cubic barium cerium platinum oxide Ba₂CePtO₆ [No. 225] by r2SCAN => phonon frequency with the largest IR intensity 546 cm-1, integrated intensity of the strongest infrared band 8239 km/mol per formula unit, total IR intensity per unit volume 73.83 km/mol per Å³, IR intensity ratio I_max/ΣI 74 %, maximum zone-center phonon frequency without the nonanalytic correction 722 cm-1
trigonal LaCrTeO₆ [No. 163] by r2SCAN+U => thermal-conductivity-weighted median phonon mean free path Λ_50 at room temperature (Boltzmann transport, r2SCAN with Hubbard U) 25.2 nm, four-phonon scattering fraction for heat-carrying modes at room temperature from the Boltzmann transport equation with r2SCAN+U 4.0 %, gain in phonon thermal conductivity at room temperature with a single isotope per element (r2SCAN with a Hubbard U) 0.7 %
trigonal Sc₄SbSeBr₄ [No. 164] by r2SCAN => D_calc 4.40 g/cm^3, signed distance to the hull of all other phases (positive above) 11 meV atom⁻¹, cohesion energy 4.32 eV atom⁻¹, DOS at E_F 0.42 per eV per atom
Rh2InP [Pmmn], (001) surface by r2SCAN => work function Φ 3.8 eV